DFT results

the reaction Ru(C6H6)(chd)* + O* → Ru(cyclo[CCHCHCHCHCH])(chd)* + OH* on Ru(0001) precovered with 5.0 O per nm² (1.59 nm² cell, chd: 1,3-cyclohexadiene) was studied in rev-vdW-DF2 (remark: this method missed its lab check on clean surfaces' barriers; the barrier may be too high, as the path starts above the reactants' lowest state; a lower path, on which other bonds change too, may exist; the clean surface's cell may differ in width), where its ΔETS relative to the clean surface (gas-phase reference for both) equals 0.92 eV. the reaction SiF4* → SiF3* + F* on Mo(110) precovered with 14.3 Si per nm² (1.12 nm² cell) was studied in RPBE//rev-vdW-DF2 (remark: the clean surface's value is doubtful; it binds differently on the clean surface), where its ΔETS relative to the clean surface (gas-phase reference for both) equals 0.73 eV.